formula & symmetry & functional & modulus of rigidity (G) [GPa] & elastic modulus (E) [GPa] \\
\hline
PtAuAsS2 & Cmc21 & DFT (r2SCAN) & 35 & 92 \\
dolomite-type BaTi(BO3)2 & - & DFT (r2SCAN) & 47 & 124 \\
Ba2Ca4Co6I3 & P-6m2 & DFT (r2SCAN) & 23 & 59 \\
LiMnTiO4 & P4322 & r2SCAN+U & 67 & 171 \\
Mn4Fe2Ga3 & C2/m & DFT (r2SCAN) & 57 & 146 \\
CuMgV2O7 & Cc & DFT (r2SCAN) & 32 & 84 \\
CrSnAsO6 & P312 & r2SCAN+U & 125 & 315 \\
NdNi2Si2 & I4/mmm & DFT (r2SCAN) & 75 & 191 \\
Th2Co2Tl & Cmmm & r2SCAN+rVV10 & 33 & 89 \\
Y2Ni9Ga & Cmmm & DFT (r2SCAN) & 74 & 192 \\
LuPt2Si & Pnma & DFT-PBEsol & 71 & 188 \\
Y4Te5S & C2/m & r2SCAN+rVV10 & 22 & 55 \\